Simulation summary

1. NiTiTe4 [P2/m]: r2SCAN+rVV10 formation energy per atom -0.4 eV/atom
2. CrTeI [R3m]: r2SCAN+rVV10 shear modulus 15 GPa, Young's modulus of elasticity 39 GPa
3. CuHfF2 [I-4]: r2SCAN (remark: the magnetic order is undecided) maximum local magnetic moment 0.30 Bohr magnetons, Js 0.04 T, Fermi-level spin polarization magnitude 18 %
4. Sr3Ge2O7 [I4/mmm]: r2SCAN formation energy per atom -2.6 eV/atom
5. YCrNbO7 [P-1]: r2SCAN+rVV10 crystal density 4.07 g/cm³, E_compound − E_competing phases 34 meV/atom, cohesive energy per atom 6.26 eV/atom
6. Co9Ge4B2 [I-42m]: r2SCAN shear modulus 94 GPa, Young's modulus of elasticity 245 GPa
7. Pb2S [P63/mmc]: r2SCAN+rVV10 magnetic moment per atom 0.0 μB per atom
8. Mn2MoO6 [P-1]: HSE06 calculated min. direct gap 2.90 eV, crystal density 4.04 g/cm³
9. Mn3FeGe3 [C2/m]: r2SCAN crystal density 6.84 g/cm³, E_compound − E_competing phases 73 meV/atom, cohesive energy per atom 3.80 eV/atom, electronic density of states at the Fermi level N(EF) 0.41 per eV per atom
10. CoF3 [Cmmm]: r2SCAN+U magnetic moment per atom 0.0 μB per atom
11. WMo2N3 [P3m1]: r2SCAN crystal density 11.49 g/cm³, E_compound − E_competing phases 62 meV/atom, cohesive energy per atom 6.07 eV/atom, electronic density of states at the Fermi level N(EF) 0.34 per eV per atom
12. In2AlN2 [P1]: r2SCAN cell volume per atom 16 Å³/atom
13. Co3C2 [C2/m]: r2SCAN cell volume per atom 10 Å³/atom
14. V5O8 [Pbca]: r2SCAN+U maximum local magnetic moment 1.55 Bohr magnetons, Js 0.81 T, Fermi-level spin polarization magnitude 100 %, ferromagnetic stabilization energy relative to the lowest competing magnetic order 5 meV per magnetic atom
15. Fe2AsP [P21/m], double counting: fixed, kelvin: 600: PBEsol+DMFT at 600 K with a fixed double counting magnetic-ion character at the poorer band edge in DMFT, set to 0 if gapless or if a wide band determines the gap 0.00 %
16. ScVCoB6 [Pmma]: r2SCAN, quasi-harmonic to first order αV/3 at room temperature (r2SCAN) 6.3 ppm/K, linear thermal expansivity α averaged from 300 K to 1000 K using the r2SCAN meta-GGA 8.5 ppm/K, r2SCAN-calculated mean Grüneisen constant at room temperature 1.47, r2SCAN thermal pressure coefficient at room temperature 4.61 MPa/K
17. TaCO4 [R-3]: r2SCAN+rVV10 formation energy per atom -2.3 eV/atom
18. B6P [Cmce]: r2SCAN formation energy per atom -0.3 eV/atom [observed: B6P (R-3m): formation enthalpy -129.7 kJ/mol (298 K, from white phosphorus; uncertainty up to 25 kcal/mol; assumed Debye temperature used, vapour equilibrium)]
19. SrO [Pm-3m]: the RPA on two polymorphs RPA correction to the energy difference E − E_start 0.0 meV/atom, energy with respect to the starting phase in the random-phase approximation 0.0 meV/atom
20. Zr4Sb2O13 [P1]: r2SCAN magnetic moment per atom 0.0 μB per atom
21. Pt2Al3Si [R3m]: r2SCAN bulk modulus 152 GPa
22. GeS2 [C2]: HSE06 formation energy per atom -0.4 eV/atom [observed: GeS2 (phase not stated): formation enthalpy -125.4 kJ/mol (298 K)]
23. Li6MgNiCr6O14 [R-3]: a learned potential, on a structure that the potential relaxed and DFT didn't equilibrium volume V0 from ML force field relaxation only (no DFT relaxation) 8.68 Å³/atom, MLFF formation energy E_form of the MLFF-optimised structure without DFT re-optimisation -2.357 eV/atom, ΔE_MLIP vs. competing phases (MLIP-relaxed, not DFT-relaxed) 11 meV/atom
24. Ca2AlOsO6 [P21/c]: HSE06 calculated min. direct gap 2.42 eV